Simulation summary

beta-Ga2O3 in C2/m, Mg on Ga's site next to S on O's site, charge 0, spin 1/2, on the O site with 3 Ga at a mean 1.91 Å and the Ga site with 6 O at a mean 2.00 Å, about C1 symmetry, nucleus: Ga with 4 O at 1.82 to 1.88 Å, 2.89 Å from the atom with the most spin by hybrid DFT (HSE06) (remark: this charge is never the stable one) => ⁶⁹Ga nuclear quadrupole coupling eQV_zz/h 17.2 MHz, η_Q 0.61, Voronoi spin population of the atom -0.004 electrons, s-orbital spin population in the atom's PAW sphere -0.002 electrons, spin-up minus spin-down p occupation in the atom's PAW sphere -0.004 electrons, integrated d spin density inside the atomic PAW sphere -0.001 electrons
wurtzite GaN in P63mc, Mn on Ga's site next to interstitial F, charge -1, spin 2, about Cs symmetry, nucleus: Ga with 4 N at 1.89 to 1.96 Å, 3.22 Å from the atom with the most spin, mean of 2 alike by PBEsol on HSE06 geometries => ⁶⁹Ga nuclear quadrupole coupling eQV_zz/h -12.6 MHz, Voronoi spin population of the atom 0.011 electrons